Computed values

## C$_{2}$GeHf$_{4}$P in P-6m2, boron dopant on a carbon site ($\mathrm{B_{C}}$), 1 in 8
DFT (LDA) results
density of states within about 0.4 eV of the Fermi level: 0.320 states/eV per atom

## Ta3B2As in P63/mmc, neutral As vacancy, 36-atom cell
DFT (r2SCAN) results
density of states within about 0.4 eV of the Fermi level: 0.265 states/eV per atom

## MgN$_{4}$WZn$_{2}$ in I-42m, (100)-oriented surface, 4.7 Å film
DFT-PBEsol results
computed band gap: 0.23 eV

## In$_{5}$Pt in I4/mcm, neutral vacancy on the platinum sublattice ($\mathrm{V_{Pt}}$), 24-atom cell
DFT-PBEsol results
density of states within about 0.4 eV of the Fermi level: 0.349 states/eV per atom

## ordered Hg$_{0.4}$Mg$_{0.6}$Se$_{0.6}$Te$_{0.4}$ in Cm
DFT-PBEsol results
onset of strong absorption (10 per μm): 1.916 eV
reflectance at 589 nm: 27.96 %
refractive index at 589 nm: 3.135
extinction coefficient at 589 nm: 0.556
refractive index at 193 nm: 1.929
extinction coefficient at 193 nm: 2.072

## AgZn$_{2}$Zr in P4/mmm, copper dopant on a zinc site ($\mathrm{Cu_{Zn}}$), 1 in 16
DFT (r2SCAN) results
density of states within about 0.4 eV of the Fermi level: 0.538 states/eV per atom

## Ni$_{2}$Si$_{2}$Zr in I4/mmm, germanium dopant on a nickel site ($\mathrm{Ge_{Ni}}$), 1 in 10
DFT-PBEsol results
substitution energy: 1.98 eV

## Cl$_{3}$Cr$_{2}$F$_{2}$I$_{3}$Tl$_{4}$ in C2
DFT (r2SCAN) results
magnetic moment: 0.57 μB per atom